Compound & System & Functional & Remark & Vertical emission energy for radiative capture of an electron by the defect in charge state 0 [eV] & Vertical electron photoionization energy of the defect in charge state -1 [eV] & Vertical optical emission energy, defect to valence band, charge -1 before capture [eV] & Vertical hole photoionization energy of the defect in charge state 0 [eV] \\
\hline
diamond cubic silicon & Ge–vacancy pair (Ge(Si)–V(Si)), net spin 0 μB at charge 0 and 1 μB at charge -1, in a metastable form at charge -1 & DD-r²SCAN & the spin is unsure; a lower electronic state was found; such values missed their lab check & 0.27 & 0.63 & 0.52 & 0.87 \\